First-principles data

With DFT (PBEsol), we obtain for L12 TiPd3 (biaxial ε∥ = -2%, (001) plane) a density of states within about 0.2 eV of the Fermi level of 0.498 states/eV per atom, a mean Fermi velocity of 2.207 10⁵ m/s, an energy relative to the unstrained cell of 11.57 meV/atom and a mean in-plane stress, positive in tension of -6.803 GPa. With DFT (PBEsol), we obtain for CaPt2GaSi [I4mm] a density of states within about 0.2 eV of the Fermi level of 0.500 states/eV per atom, a Drude plasma energy (mean over directions) of 4.571 eV, a Drude plasma energy (in the basal plane) of 4.480 eV, a Drude plasma energy (along c) of 4.746 eV, a resistivity times mean free path, ρλ (mean over directions) of 14.15 10⁻¹⁶ Ω m² and a resistivity times mean free path, ρλ (in the basal plane) of 13.45 10⁻¹⁶ Ω m². With hybrid DFT (HSE06), we obtain for NbTaCo [Imma] (constrained to the NbTaV lattice) a density of states within about 0.2 eV of the Fermi level of 0.486 states/eV per atom, a spin polarisation near the Fermi level of 28.78 % and a largest spin moment on one atom of 1.981 μB. Calculations on Zn2GaAl [C2/m] (at 12 GPa) with hybrid DFT (HSE06) yield a density of states within about 0.2 eV of the Fermi level of 0.257 states/eV per atom and a mean Fermi velocity of 15.23 10⁵ m/s. Calculations on ordered Ba0.5Sr0.5TaO3 [P4/mmm] (under +2.4% shear between [001] and [110]) with vdW-DF-cx yield a density of states within about 0.2 eV of the Fermi level of 0.238 states/eV per atom, an energy relative to the unstrained cell of 1.625 meV/atom and a shear stress of 1.667 GPa. Calculations on ε-Ag3Sn (+0.75% [010] uniaxial strain) with DFT (PBEsol) yield a density of states within about 0.2 eV of the Fermi level of 0.257 states/eV per atom, an energy relative to the unstrained cell of 0.322 meV/atom and a uniaxial stress, positive in tension of 0.600 GPa. Calculations on TiS [P-6m2] (under +0.75% shear between [1-100] and [0001]) with r2SCAN+D3(BJ)-ATM yield a density of states within about 0.2 eV of the Fermi level of 0.160 states/eV per atom, a mean Fermi velocity of 2.423 10⁵ m/s, an energy relative to the unstrained cell of 0.388 meV/atom and a shear stress of 1.135 GPa. Calculations on WTi2C3 [Cm] (constrained to the WMo2C3 lattice) with DFT (PBEsol) yield a density of states within about 0.2 eV of the Fermi level of 0.670 states/eV per atom, a Drude plasma energy (mean over directions) of 2.873 eV and a resistivity times mean free path, ρλ (mean over directions) of 13.98 10⁻¹⁶ Ω m². Calculations on HgYAuGa [F-43m] (constrained to the MgYAuGa lattice) with M11-L yield a density of states within about 0.2 eV of the Fermi level of 0.378 states/eV per atom. With MS-B86bl, we obtain for Ca2CuNiGe2 [P-4m2] a density of states within about 0.2 eV of the Fermi level of 0.550 states/eV per atom. With DFT (r2SCAN), we obtain for TiMo6 [R-3m] (on the lattice of VMo6) a density of states within about 0.2 eV of the Fermi level of 0.469 states/eV per atom. With HSE12s, we obtain for Ti2TaAl5 [Pmmm] a density of states within about 0.2 eV of the Fermi level of 0.277 states/eV per atom.